r²SCAN run on Ni₃In₃Sn₂ in Pm, #6 finished: density of states within about 0.2 eV of the Fermi level = 0.410 states/eV per atom